DFT results

With PET-OMAD-S+D3(BJ) (machine-learned potential), we obtain for Cd2Mg2S3Te in R3m a shear modulus (VRH average) of 14.96 GPa, a modulus of elasticity (Hill average) of 41.09 GPa, a stiffness matrix element C11 of 76.97 GPa, a stiffness matrix element C12 of 44.92 GPa, a stiffness matrix element C13 of 38.86 GPa and a stiffness matrix element C33 of 88.02 GPa.
With rVV10, we obtain for CaMn2O8 in No. 164 a shear modulus (VRH average) of 12.95 GPa, a modulus of elasticity (Hill average) of 33.40 GPa, a stiffness matrix element C11 of 74.57 GPa, a stiffness matrix element C12 of 24.08 GPa and a stiffness matrix element C13 of 16.23 GPa.
Calculations on La2Rh3Al in No. 166 with PET-OMat-S (machine-learned potential) yield a shear modulus (VRH average) of 40.82 GPa, a modulus of elasticity (Hill average) of 108.8 GPa, a stiffness matrix element C11 of 175.4 GPa, a stiffness matrix element C12 of 57.84 GPa, a stiffness matrix element C13 of 71.17 GPa and a stiffness matrix element C33 of 236.3 GPa.
With PET-OMat-S (machine-learned potential), we obtain for LiRuPdIn in F-43m a shear modulus (VRH average) of 40.24 GPa, a modulus of elasticity (Hill average) of 108.2 GPa, a stiffness matrix element C11 of 145.8 GPa, a stiffness matrix element C12 of 100.8 GPa, a stiffness matrix element C44 of 59.35 GPa and a Poisson's ratio (Voigt–Reuss–Hill average) of 0.344.
Calculations on Hf2TaIn in No. 123 with PET-OMat-S (machine-learned potential) yield a shear modulus (VRH average) of 46.11 GPa, a modulus of elasticity (Hill average) of 122.2 GPa, a stiffness matrix element C11 of 146.4 GPa, a stiffness matrix element C12 of 129.3 GPa, a stiffness matrix element C13 of 90.66 GPa and a stiffness matrix element C33 of 141.1 GPa.
Calculations on PtAlGe in No. 216 with PET-OMAD-S (machine-learned potential) yield a shear modulus (VRH average) of 22.94 GPa, a modulus of elasticity (Hill average) of 64.83 GPa, a stiffness matrix element C11 of 143.5 GPa, a stiffness matrix element C12 of 113.9 GPa, a stiffness matrix element C44 of 30.75 GPa and a Poisson's ratio (Voigt–Reuss–Hill average) of 0.413.
With SevenNet-0 (machine-learned potential), we obtain for LiMg2GaS4 in No. 121 a shear modulus (VRH average) of 20.40 GPa, a modulus of elasticity (Hill average) of 53.36 GPa, a stiffness matrix element C11 of 62.47 GPa, a stiffness matrix element C12 of 35.21 GPa, a stiffness matrix element C13 of 39.50 GPa and a stiffness matrix element C33 of 64.17 GPa.
Calculations on CuGe2As3 in No. 44 with PET-MAD-S 1.6 (machine-learned potential) yield a shear modulus (VRH average) of 31.71 GPa, a modulus of elasticity (Hill average) of 81.95 GPa, a Poisson's ratio (Voigt–Reuss–Hill average) of 0.292, a longitudinal acoustic velocity (polycrystalline average) of 4.461 km s⁻¹, a transverse acoustic velocity vT in polycrystalline form of 2.418 km s⁻¹ and a Debye temperature from elastic wave velocities of 286.1 K.
Calculations on TaW2NbP4 in No. 187 with PET-OMat-S (machine-learned potential) yield a shear modulus (VRH average) of 134.1 GPa, a modulus of elasticity (Hill average) of 330.8 GPa, a stiffness matrix element C11 of 312.7 GPa, a stiffness matrix element C12 of 114.8 GPa, a stiffness matrix element C13 of 144.6 GPa and a stiffness matrix element C33 of 473.8 GPa.
With PET-OMAD-S (machine-learned potential), we obtain for In4As3Bi in No. 38 a shear modulus (VRH average) of 19.89 GPa, a modulus of elasticity (Hill average) of 52.18 GPa, a Poisson's ratio (Voigt–Reuss–Hill average) of 0.311, a longitudinal acoustic velocity (polycrystalline average) of 3.457 km s⁻¹, a transverse acoustic velocity vT in polycrystalline form of 1.809 km s⁻¹ and a Debye temperature from elastic wave velocities of 192.8 K.
Calculations on CdSiPAs in No. 24 with GGA-PBEsol yield a shear modulus (VRH average) of 35.83 GPa, a modulus of elasticity (Hill average) of 92.65 GPa, a Poisson's ratio (Voigt–Reuss–Hill average) of 0.293, a longitudinal acoustic velocity (polycrystalline average) of 5.165 km s⁻¹ and a transverse acoustic velocity vT in polycrystalline form of 2.795 km s⁻¹.
Calculations on Cd2BiSbO6 in No. 148 with SevenNet-0 (machine-learned potential) yield a shear modulus (VRH average) of 47.58 GPa, a modulus of elasticity (Hill average) of 125.2 GPa, a stiffness matrix element C11 of 216.1 GPa, a stiffness matrix element C12 of 108.6 GPa, a stiffness matrix element C13 of 77.89 GPa and a stiffness matrix element C33 of 120.6 GPa.